cubic titanium trifluoride; RPBE//rev-vdW-DF2 (remark: not checked against measurements; open d shells are described poorly without a U); E_f -3.25 eV atom⁻¹; vs experiment: TiF3 (R-3c): formation enthalpy = -335.2 kcal/mol (298 K)
vanadium aluminum carbide (#194); RPBE on r2SCAN geometries; E_f (against diamond) -0.56 eV atom⁻¹